Calculations on monoclinic ordered Ta5Mo0.5W0.5 in #12 with optB88-vdW (remark: doubtful: it includes the strain energy of another functional's geometry) yield an energy of mixing ΔE_mix (reference states: Ta5Mo and Ta5W, both in space group P2/m) of 0.275 meV atom⁻¹.